{"compound": "CdSb", "space_group": "Pbca", "system": "(010) surface, 12.2 Å film", "method": "vdW-DF-cx", "specific surface energy [J/m2]": 0.5}
{"compound": "orthorhombic PtSi", "space_group": "Pnma", "system": "(100) surface, 8.4 Å film", "method": "DFT-PBEsol", "specific surface energy [J/m2]": 1.8}
{"compound": "CrCS (100)", "space_group": "Pmn2₁", "system": "4.3 Å film", "method": "DFT-PBE", "remark": "doubtful: it includes the strain energy of another functional's geometry", "specific surface energy [J/m2]": 0.7}
{"compound": "VAu4", "space_group": "I4/m", "system": "(110) surface, 9.1 Å film", "method": "PET-OMat-S (machine-learned potential)", "specific surface energy [J/m2]": 1.1}
{"compound": "rutile-type SiO₂ (100)", "system": "6.4 Å film", "lab value": "SiO2 (phase not stated): mean surface energy = 0.287 J/m² (surface free energy in vacuo)", "method": "DFT-PBE", "specific surface energy [J/m2]": 0.9}
{"compound": "monoclinic Nb₆C₅ (110)", "system": "9.0 Å film", "method": "DFT-PBE", "remark": "doubtful: it includes the strain energy of another functional's geometry", "specific surface energy [J/m2]": 2.7}
{"compound": "AlGaMn₂ (110)", "space_group": "Pmmm", "system": "13.0 Å film", "method": "DFT-PBEsol", "remark": "doubtful: it includes the strain energy of another functional's geometry", "specific surface energy [J/m2]": 1.8}
{"compound": "TiHfGe₂Si₂ (110)", "space_group": "F222", "system": "6.5 Å film", "method": "PET-OMat-S (machine-learned potential)", "specific surface energy [J/m2]": 1.4}
{"compound": "NiPd (11-20)", "space_group": "P-6m2", "system": "4.1 Å film", "method": "MEAM (force field)", "specific surface energy [J/m2]": 1.6}
{"compound": "GaIn₄As₂Sb₃ (11-20)", "space_group": "R3m", "system": "4.4 Å film", "method": "DFT-r2SCAN", "remark": "doubtful: it includes the strain energy of another functional's geometry", "specific surface energy [J/m2]": 0.4}
{"compound": "ZrHfO₄ (110)", "space_group": "I4₁/a", "system": "7.1 Å film", "method": "vdW-DF-C09", "remark": "doubtful: it includes the strain energy of another functional's geometry", "specific surface energy [J/m2]": 1.5}
{"compound": "antifluorite Li₂Te (111)", "system": "14.9 Å film", "method": "SCAN", "remark": "doubtful: it includes the strain energy of another functional's geometry", "specific surface energy [J/m2]": 0.3}
{"compound": "Ni", "space_group": "Fm-3m", "system": "(111) surface, 10.2 Å film", "lab value": "Ni (Fm-3m): mean surface energy = 2.28 J/m² (solid-vapor surface)", "method": "WC", "specific surface energy [J/m2]": 2.2}
{"compound": "L10 GaMn (101)", "space_group": "P4/mmm", "system": "10.9 Å film", "method": "DFT-PBEsol", "remark": "doubtful: it includes the strain energy of another functional's geometry", "specific surface energy [J/m2]": 1.7}
{"compound": "Cu₃InO₂ (100)", "space_group": "P2", "system": "13.6 Å film", "method": "MACE-MPA-0+D3(BJ) (machine-learned potential)", "specific surface energy [J/m2]": 0.8}
{"compound": "Re₃N (11-20)", "space_group": "P-6m2", "system": "7.0 Å film", "method": "PET-OMAD-S (machine-learned potential)", "specific surface energy [J/m2]": 3.7}
{"compound": "GaInSc₂O₆ (10-10)", "space_group": "P-3m1", "system": "5.8 Å film", "method": "rSCAN", "remark": "doubtful: it includes the strain energy of another functional's geometry", "specific surface energy [J/m2]": 1.1}
{"compound": "BAlSb₂ (11-20)", "space_group": "R3m", "system": "4.0 Å film", "method": "MACE-MPA-0 (machine-learned potential)", "specific surface energy [J/m2]": 0.4}
{"compound": "TiO₂ (001)", "space_group": "Pnma", "system": "4.5 Å film", "lab value": "TiO2 (rutile, P42/mnm): mean surface energy = 2.2 J/m² (calorimetry)", "method": "DFT-PBEsol", "specific surface energy [J/m2]": 0.8}
{"compound": "Zn₂PdPt (110)", "space_group": "Pmmm", "system": "6.6 Å film", "method": "DFT-PBE", "remark": "doubtful: it includes the strain energy of another functional's geometry", "specific surface energy [J/m2]": 1.1}
{"compound": "Cu₅Pt (100)", "space_group": "C2/m", "system": "20.9 Å film", "method": "DFT-r2SCAN", "specific surface energy [J/m2]": 1.7}
{"compound": "Nb₂TiCN₂ (010)", "space_group": "Imm2", "system": "6.5 Å film", "method": "DFT-PBEsol", "specific surface energy [J/m2]": 1.7}
{"compound": "Ta2O5", "space_group": "Pmmn", "system": "(010) surface, 13.0 Å film", "method": "SevenNet-l3i5 (machine-learned potential)", "specific surface energy [J/m2]": 0.7}
{"compound": "Hf₂LaKO₆ (100)", "space_group": "Imm2", "system": "11.7 Å film", "method": "DFT-PBEsol", "remark": "doubtful: it includes the strain energy of another functional's geometry", "specific surface energy [J/m2]": 1.2}